tantalum tungsten titanium carbide (Ta₂W₃TiC₆) (space group P4mm, tetragonal) by r²SCAN => electronic DOS in a window of about ±0.4 eV centered on the Fermi energy 0.383 states/eV per atom